r2SCAN+rVV10 predicts that CsGeIBr<sub>2</sub> (P3<sub>1</sub>, no. 144) has a net spin moment of 0.0 Bohr magnetons per atom.
r²SCAN predicts that IrBe2Al (F-43m) has a net spin moment of 0.0 Bohr magnetons per atom.
rev-vdW-DF2 predicts that HgBi<sub>2</sub>Te<sub>4</sub> (R-3m, no. 166) has a net spin moment of 0.0 Bohr magnetons per atom.
r²SCAN predicts that CsAlTe2 (C2/c) has a net spin moment of 0.0 Bohr magnetons per atom.